ZnPS3 in P-1, #2, 2D slab, thickness 1 layer; TM; ionization potential (IP): 6.5 eV
Ba2Ca7Se3Te6 in Cm, #8; HSE06; cell volume per atom: 33 A^3/atom
InGaAs2 (100) in P-4m2, #115, 14.5 Å thin film; AM05 (remark: doubtful: it includes the strain energy of another functional's geometry); surface energy: 0.5 J m-2
MgCoZn11 in P-1, #2, neutral Zn vacancy (V_Zn) (next to 2 Co and 8 Zn), 26-atom supercell, elemental reference states; HSE06 (remark: doubtful: it includes the strain energy of another functional's geometry); formation energy: 0.6 eV
Ni5As2 (010) in Ibam, #72, 11.2 Å thin film; r²SCAN+rVV10; DOS near EF (about ±0.2 eV): 0.631 states/eV per atom
Sc4ZrRh5 (110) in P4/mmm, #123, 9.0 Å thin film; vdW-DF (remark: doubtful: it includes the strain energy of another functional's geometry); surface energy: 1.5 J m-2
LaIr4B4 in P42/n; r²SCAN+SOC; DOS near EF (about ±0.4 eV): 0.307 states/eV per atom
palladium silicide (Pd2Si) in Fm-3m, #225; PET-OMat-S (machine-learned potential) (remark: without LO-TO splitting); highest optical phonon frequency at Γ: 307 cm-1
BaSrTe2 in R3m, #160, Sb-on-Te substitution (Sb_Te) (site 2 of 2), substituted fraction x = 1/14; mBEEF (remark: doubtful: it includes the strain energy of another functional's geometry); substitution energy E_sub: 2.8 eV
TaNbSn in I4mm, #107, neutral Ta vacancy (V_Ta), supercell size: 27 atoms; r2SCAN; DOS near EF (about ±0.4 eV): 0.540 states/eV per atom
PtPdTe3S in P3m1, #156; r²SCAN+D3(BJ); E_f: -0.4 eV/atom
CaAg2SnS4 (100) in I-42m, #121, 6.1 Å thin film; HSE06; ⟨dNN⟩: 2.414 angstrom; film thickness measured between the outermost atomic centers: 5.839 angstrom; minimum nearest-neighbour distance: 2.374 angstrom
In3GaTe3S in Cm, #8, neutral S vacancy (V_S), 32-atom supercell, elemental reference states; TM (remark: doubtful: it includes the strain energy of another functional's geometry); formation energy: 2.2 eV
Hf4MoPd in P4/mmm, #123, Ta-on-Hf substitution (Ta_Hf) (next to 9 Hf, 1 Mo and 4 Pd), substituted fraction x = 1/16; HSE06; DOS near EF (about ±0.4 eV): 0.914 states/eV per atom
Ca2HgI4 in R-3m, sheet, 1 layer; r²SCAN+rVV10; E_f: -1.7 eV/atom
LiAg3Cu2P2S8 in C2, #5; sX-LDA (remark: doubtful: it includes the strain energy of another functional's geometry); alloy formation enthalpy from the Aem2 parent compounds Ag2CuPS4 and Li2CuPS4: -4.382 meV per atom
TiZn (101) in P4/mmm, #123, 18.0 Å thin film; r²SCAN+rVV10; DOS near EF (about ±0.2 eV): 1.108 states/eV per atom
LiGaAs2O7 in C2, neutral Ga interstitial, 33-atom cell; r2SCAN; maximum host-atom displacement: 1.738 angstrom
LiNbO2 in P63/mmc, Ir substituting for Li, 25% Ir; revTPSS (remark: doubtful); maximum local spin moment: 1.660 Bohr magnetons
TlPdF3 in Pm-3m, #221, neutral Tl antisite on the Pd site (Tl_Pd), 40-atom supercell, elemental reference states; PBEsol; formation energy: -1.6 eV
Zn3Sb2O6 in P21/c, #14; PBEsol; cell volume per atom: 16 A^3/atom
AlGa3Te10 in P1, #1; PET-OMAD-S+D3(BJ) (machine-learned potential); G_VRH: 20.58 GPa; Hill Young's modulus EH: 51.13 GPa; highest Γ-point phonon frequency of the simulation cell: 346.6 cm-1; alloy formation enthalpy from the C2/m parent compounds Al2Te5 and Ga2Te5: 1.051 meV per atom; Poisson's ratio (Voigt–Reuss–Hill average): 0.242
Y4Al2O (100) in I4/mmm, #139, 6.8 Å thin film; LDA (remark: doubtful: it includes the strain energy of another functional's geometry); surface energy: 1.3 J m-2
TaMn2Co3 (010) in Cmmm, #65, 12.3 Å thin film; PBEsol; ⟨dNN⟩: 2.437 angstrom; film thickness measured between the outermost atomic centers: 10.39 angstrom; minimum nearest-neighbour distance: 2.327 angstrom
Sc4PdCu2Ga in R-3m, #166; PBEsol; elastic stiffness c33: 181.0 GPa; elastic stiffness c44: 39.89 GPa; Poisson's ratio (Voigt–Reuss–Hill average): 0.316; speed of sound (longitudinal, polycrystalline): 5.210 km s⁻¹; polycrystalline shear wave velocity: 2.703 km s⁻¹; Debye temperature ΘD from the average sound velocity: 348.9 K
Ni2AsPO8 in Imm2, #44; PBEsol; E_f: -1.3 eV/atom
BeZn4S3Te2 (11-20) in R3m, #160, 7.9 Å thin film; PBEsol; ionization potential (IP): 5.4 eV
Zn3Al (110) in P4/mmm, #123, 5.9 Å thin film; r²SCAN+D3(BJ) (remark: doubtful); vacuum work function: 4.5 eV
Mn2CoZn in P4mm, #99; MACE-MPA-0 (machine-learned potential); lowest ω_opt(Γ) (< 0 if imaginary): 152.2 cm-1
Na4MgZnCl4Br4 in Immm, #71; r2SCAN; me*: 0.47 m0
magnesium iodide (MgI2) in P3m1, #156, 2D slab, 2-layer-thick film; rVV10; ionization potential (IP): 6.5 eV
Ba2Au in P-3m1, #164, Cd-on-Au substitution (Cd_Au), substituted fraction x = 1/9; PBEsol; DOS near EF (about ±0.4 eV): 0.861 states/eV per atom